According to r²SCAN with semicore states, an O atom (bonded to 2 Ga and 1 Zn at 1.84 to 2.05 Å) in amorphous phase of In-Ga-Zn-O with 1:3:2 cation stoichiometry (melt-quench model no. 4, without defects) (remark: such values missed their lab check; a learned potential made the glass) has a quadrupole coupling C_Q of ¹⁷O of 6.45 MHz. At the r²SCAN level, an O atom (bonded to 1 In, 1 Ga and 1 Zn; to 1 In, 1 Ga and 2 Zn without the defect; 2.94 Å from the defect) at interstitial H (charge -1; as a hydroxyl; nearest metals Ga at 2.4 Å, Zn at 2.6 Å, In at 2.8 Å, Zn at 3.3 Å and Zn at 3.4 Å) in low-density a-InGaZnO<sub>4</sub> model with ρ = 4.75 g·cm⁻³ (remark: such values missed their lab check; a learned potential made the glass; metals trap two of the electrons, and in HSE06 such forms are almost never as stable as charge +1; includes a lasting rearrangement of the glass) shows a quadrupole coupling C_Q of ¹⁷O of 4.81 MHz and a field-gradient asymmetry η of 0.49. According to LAK on r²SCAN geometries, an O atom (bonded to 3 Ga; 3.81 Å from the defect) at an O vacancy holding one H (charge -1; as H on metal; the missing O was bonded to 3 Ga; nearest metals Ga at 1.5 Å, Ga at 1.7 Å, Ga at 2.2 Å, Ga at 2.9 Å and Ga at 3.4 Å) in Ga<sub>2</sub>O<sub>3</sub> with an amorphous structure (remark: such values missed their lab check; a learned potential made the glass; metals trap two of the electrons, and in HSE06 such forms are almost never as stable as charge +1; includes a lasting rearrangement of the glass) has a quadrupole coupling C_Q of ¹⁷O of 3.65 MHz. At the HSE06 on r²SCAN geometries level, an O atom (bonded to 2 In and 2 Zn at 2.00 to 2.25 Å) in amorphous In-Zn mixed oxide with a molar In-to-Zn ratio of 1:1 (melt-quench model no. 4, without defects) (remark: such values missed their lab check; a learned potential made the glass) shows a quadrupole coupling C_Q of ¹⁷O of -1.18 MHz. According to LAK on r²SCAN geometries, an O atom (bonded to 2 In, 1 Ga and 1 Zn at 1.93 to 2.28 Å) in amorphous phase of In-Ga-Zn-O with 2:1:2 cation stoichiometry (melt-quench model no. 2, without defects) (remark: such values missed their lab check; a learned potential made the glass; the sign means little, as η is near 1) has a quadrupole coupling C_Q of ¹⁷O of -2.12 MHz. According to HSE06 on r²SCAN geometries, an O atom (bonded to 1 Ga and 2 Zn at 1.82 to 2.01 Å) in amorphous Ga-Zn mixed oxide with a molar Ga-to-Zn ratio of 5:1 (melt-quench model no. 1, without defects) (remark: such values missed their lab check; a learned potential made the glass) has a quadrupole coupling C_Q of ¹⁷O of 6.38 MHz. According to r²SCAN with semicore states, an O atom (bonded to 1 In and 2 Ga at 1.88 to 2.13 Å) in amorphous In-Ga-Zn oxide (In:Ga:Zn = 1:3:6) (defect-free, quenched sample 1) (remark: such values missed their lab check; a learned potential made the glass) has a quadrupole coupling C_Q of ¹⁷O of 5.37 MHz. At the HSE06 on r²SCAN geometries level, an O atom (bonded to 3 In at 2.14 to 2.18 Å) in amorphous In-Zn mixed oxide with a molar In-to-Zn ratio of 2:1 (melt-quench model no. 2, without defects) (remark: such values missed their lab check; a learned potential made the glass) shows a quadrupole coupling C_Q of ¹⁷O of 3.31 MHz. According to LAK on r²SCAN geometries, an O atom (bonded to 1 In, 1 Ga and 2 Zn; 3.12 Å from the defect) at an O vacancy holding one H (charge +1; as H on metal; the missing O was bonded to 2 In, 1 Ga and 1 Zn; nearest metals Zn at 1.8 Å, In at 2.0 Å, In at 2.1 Å, Ga at 2.8 Å and Ga at 3.5 Å) in amorphous phase of In-Ga-Zn-O with 3:1:2 cation stoichiometry (remark: such values missed their lab check; a learned potential made the glass; the sign means little, as η is near 1) has a quadrupole coupling C_Q of ¹⁷O of -2.83 MHz. According to r²SCAN, an O atom (bonded to 3 In; to 4 In without the defect; 2.19 Å from the defect) at an O vacancy (charge 0; the missing O was bonded to 3 In; nearest metals In at 1.3 Å, In at 1.9 Å, In at 2.5 Å, In at 3.6 Å and In at 3.6 Å) in amorphous phase of In-Ga-Zn-O with 10:1:1 cation stoichiometry (remark: such values missed their lab check; a learned potential made the glass; includes a lasting rearrangement of the glass) has a quadrupole coupling C_Q of ¹⁷O of 5.56 MHz and a field-gradient asymmetry η of 0.09. At the HSE06 on r²SCAN geometries level, an O atom (bonded to 2 Ga and 1 Zn; 3.46 Å from the defect) at interstitial H (charge -1; as a hydroxyl; nearest metals Ga at 2.3 Å, Zn at 2.5 Å, Zn at 2.8 Å, Zn at 2.9 Å and Zn at 3.0 Å) in amorphous Ga-Zn mixed oxide with a molar Ga-to-Zn ratio of 1:1 (remark: such values missed their lab check; a learned potential made the glass; metals trap two of the electrons, and in HSE06 such forms are almost never as stable as charge +1; includes a lasting rearrangement of the glass; the sign means little, as η is near 1) shows a quadrupole coupling C_Q of ¹⁷O of 4.59 MHz. At the HSE06 on r²SCAN geometries level, an O atom (bonded to 2 In and 1 Ga; 3.19 Å from the defect) at an O vacancy holding two H (charge +2; as one H on metal and a hydroxyl; the missing O was bonded to 3 In and 1 Ga; nearest metals In at 2.2 Å, In at 2.2 Å, In at 2.3 Å, Ga at 2.4 Å and In at 3.1 Å) in amorphous In-Ga-Zn oxide (In:Ga:Zn = 4:1:1) (remark: such values missed their lab check; a learned potential made the glass) shows a quadrupole coupling C_Q of ¹⁷O of 5.24 MHz. According to HSE06 on r²SCAN geometries, an O atom (bonded to 1 In and 3 Ga at 1.92 to 2.26 Å) in amorphous phase of In-Ga-Zn-O with 1:2:1 cation stoichiometry (melt-quench model no. 1, without defects) (remark: such values missed their lab check; a learned potential made the glass) has a quadrupole coupling C_Q of ¹⁷O of 2.10 MHz. According to LAK on r²SCAN geometries, an O atom (bonded to 4 In; 3.94 Å from the defect) at interstitial H (charge +1; as a hydroxyl; nearest metals Zn at 2.2 Å, Zn at 2.3 Å, Zn at 2.4 Å, In at 2.8 Å and In at 2.9 Å) in amorphous phase of In-Ga-Zn-O with 5:1:6 cation stoichiometry (remark: such values missed their lab check; a learned potential made the glass) has a quadrupole coupling C_Q of ¹⁷O of 3.43 MHz. According to r²SCAN, an O atom (bonded to 4 Zn; 2.56 Å from the defect) at an O vacancy holding one H (charge +1; as H on metal; the missing O was bonded to 1 In, 1 Ga and 2 Zn; nearest metals Zn at 1.6 Å, In at 2.0 Å, Ga at 2.5 Å, Zn at 3.1 Å and Zn at 3.3 Å) in amorphous phase of In-Ga-Zn-O with 1:1:2 cation stoichiometry (remark: such values missed their lab check; a learned potential made the glass; includes a lasting rearrangement of the glass) has a quadrupole coupling C_Q of ¹⁷O of -1.90 MHz and a field-gradient asymmetry η of 0.75. At the LAK on r²SCAN geometries level, an O atom (bonded to 1 In and 2 Ga; 3.40 Å from the defect) at interstitial H (charge -1; as H on metal; nearest metals Ga at 1.7 Å, Zn at 1.8 Å, Zn at 2.7 Å, Ga at 3.0 Å and Ga at 3.1 Å) in amorphous phase of In-Ga-Zn-O with 2:2:1 cation stoichiometry (remark: such values missed their lab check; a learned potential made the glass; usually not the lowest form at this charge) shows a quadrupole coupling C_Q of ¹⁷O of -5.42 MHz. According to LAK on r²SCAN geometries, an O atom (bonded to 4 Zn; 3.52 Å from the defect) at interstitial H (charge -1; as a hydroxyl; nearest metals Zn at 2.4 Å, Zn at 2.4 Å, In at 2.5 Å, In at 2.6 Å and Zn at 3.4 Å) in amorphous In-Zn mixed oxide with a molar In-to-Zn ratio of 1:3 (remark: such values missed their lab check; a learned potential made the glass; it may ionize in a larger cell; metals trap two of the electrons, and in HSE06 such forms are almost never as stable as charge +1) has a quadrupole coupling C_Q of ¹⁷O of 2.39 MHz. According to r²SCAN, an O atom (bonded to 1 In, 1 Ga and 2 Zn; 3.20 Å from the defect) at interstitial H (charge -1; as H on metal; nearest metals Zn at 1.6 Å, Zn at 1.7 Å, Zn at 2.9 Å, Ga at 3.2 Å and In at 3.5 Å) in amorphous phase of In-Ga-Zn-O with 1:1:4 cation stoichiometry (remark: such values missed their lab check; a learned potential made the glass; usually not the lowest form at this charge; includes a lasting rearrangement of the glass) has a quadrupole coupling C_Q of ¹⁷O of -2.16 MHz and a field-gradient asymmetry η of 0.48. At the r²SCAN level, an O atom (bonded to 1 In and 2 Ga; 2.72 Å from the defect) at an O vacancy holding one H (charge -1; as H on metal; the missing O was bonded to 3 In; nearest metals In at 1.7 Å, In at 1.9 Å, In at 2.4 Å, Ga at 3.4 Å and In at 3.4 Å) in amorphous In-Ga mixed oxide with a molar In-to-Ga ratio of 1:1 (remark: such values missed their lab check; a learned potential made the glass; metals trap two of the electrons, and in HSE06 such forms are almost never as stable as charge +1) shows a quadrupole coupling C_Q of ¹⁷O of 4.94 MHz and a field-gradient asymmetry η of 0.54. According to r²SCAN with semicore states, an O atom (bonded to 4 In at 2.10 to 2.29 Å) in amorphous In2O3 (defect-free, quenched sample 1) (remark: such values missed their lab check; a learned potential made the glass) has a quadrupole coupling C_Q of ¹⁷O of 2.73 MHz. At the HSE06 on r²SCAN geometries level, an O atom (bonded to 1 In, 1 Ga and 2 Zn at 1.86 to 2.35 Å) (the higher in coupling of 2 such) in amorphous phase of In-Ga-Zn-O with 5:1:3 cation stoichiometry (melt-quench model no. 1, without defects) (remark: such values missed their lab check; a learned potential made the glass) shows a quadrupole coupling C_Q of ¹⁷O of 2.05 MHz. According to r²SCAN with semicore states, an O atom (bonded to 2 In and 2 Zn at 2.00 to 2.17 Å) in amorphous In-Zn mixed oxide with a molar In-to-Zn ratio of 5:1 (melt-quench model no. 2, without defects) (remark: such values missed their lab check; a learned potential made the glass) has a quadrupole coupling C_Q of ¹⁷O of -1.83 MHz.